DFT results

## LaAl4 (I4/mmm, tetragonal)
DFT-r2SCAN results
elastic compliance sum S11 + S12 at 0 K: 11.4 1/TPa
elastic compliance S13 at 0 K: -5.79 1/TPa
elastic compliance S33 at 0 K: 14.5 1/TPa

## CaZn(CO3)2 (R-3, rhombohedral), at 300 K
DFT-r2SCAN results
κph: 4.3 W/mK
lattice thermal conductivity without isotope scattering: 4.3 W/mK
κph with boundary scattering for 100 nm grains: 3.4 W/mK
lattice thermal diffusivity: 1.8 mm²/s
isochoric volumetric heat capacity: 2.45 MJ/(m³ K)
heat-capacity-weighted mean anharmonic linewidth relative to frequency (%): 2.9